DFT results

## the gas-phase silylation HfCl4 + SiHCl3 → Hf(SiCl3)Cl3 + HCl
CCSD(T)//ωB97X-D3(BJ) results
remark: not checked against measurements; its basis overbinds saddles with such heavy atoms, so the barrier is probably too low
activation enthalpy ΔH‡ at 298 K for the singlet pathway from isolated reactants: 201.5 kJ/mol

## gas-phase reaction BH2(OMe) → BH + MeOH
ωB97M-V//PBE0-D3(BJ) results
remark: not checked against measurements; the saddle lies below the separated products
enthalpy of activation at 298 K (one step): 454.5 kJ/mol
ΔG‡ (298 K, 1 bar), one step: 451 kJ/mol
ΔG‡ (500 K, 1 bar), one step: 448 kJ/mol
ΔG‡ (700 K, 1 bar), one step: 446 kJ/mol